Calculated properties

BaMg2P2 [P-3m1], (11-20) surface, 11.0 Å film
functional: PBE
VBM depth below vacuum: 3.94 eV